Computed values

With PET-OMat-S+D3(BJ) (machine-learned potential), we obtain for Ga4C2SSe in #82 a cell volume per atom of 16.4 A^3/atom.